According to DFT-LDA, an antiparallel bilayer of H-WTe2 on ZrS2 in AbC CbC stacking (sites lettered from the bottom, anions in capitals, strained to a common lattice) (remark: not checked against measurements; rough, as the gap is nearly or fully closed) has an energy relative to AbC AcA stacking of 97.29 meV per unit cell, a vertical separation between the closest atomic planes of neighboring layers of 3.623 Å and a potential step (top vacuum minus bottom vacuum) of 655.1 mV.